Calculated properties

With LAK on r2SCAN geometries, we obtain for an O atom (bonded to 1 In, 1 Ga and 1 Zn; 3.27 Å from the defect) at an O vacancy holding one H (charge +1; as H on metal; the missing O was bonded to 2 In and 1 Ga; nearest metals Ga at 1.9 Å, In at 2.3 Å, In at 2.6 Å, Zn at 2.8 Å and In at 3.1 Å) in amorphous InGaZnO4 (cooled at 270 K/ps) (remark: such values missed their lab check; a learned potential made the glass) an electric quadrupole coupling constant C_Q of the O-17 nucleus of 6.14 MHz.